Simulation summary

Formula, Case, Method, Remark, "Lower bound on log10 of the ratio of uptake rates, Mo(110) to Si3N4, at 400 °C", "Lower bound on log10 of the ratio of uptake rates, Mo(110) to Si3N4, at 550 °C", "Upper bound on log10 of the uptake-rate ratio, Mo(110) to Si3N4, at 400 °C", "Upper bound on log10 of the uptake-rate ratio, Mo(110) to Si3N4, at 550 °C"
"bare Mo(110) vs. amorphous Si3N4 (4.3 nm⁻² NH2, 4.3 nm⁻² NH)", "initial uptake of MoCl5 after the inhibitor aniline (100 Pa; a full layer wherever it stays), P_prec = 10 Pa", transition-state theory on r2SCAN+rVV10 (no better than guessing on published processes), "this method missed its lab check on sticking probabilities; first steps on ideal surfaces, not a film's selectivity; one patch of a glass that a learned potential made; the limits are for a further step that takes 1 s or no time; the slab has a lower form; this approach missed its lab check on selectivity; uptake on Si3N4 may be too high", -1.7, -1.8, 0.1, 0.5